Computed values

Compound; Space group; Method; Result
TiGeSe; P4/nmm; DFT (r2SCAN); net magnetization 0.00 Bohr magnetons per atom
CuTa₁₆Mo₇O₄₈; P1; r²SCAN+U; cell volume per atom 11.9 A^3/atom
Y₄Th₃OsGe₂Si₁₀; Pm; DFT (r2SCAN); net magnetization 0.00 Bohr magnetons per atom
Ta₃VN₄; P6̄m2; DFT (r2SCAN); cell volume per atom 10.3 A^3/atom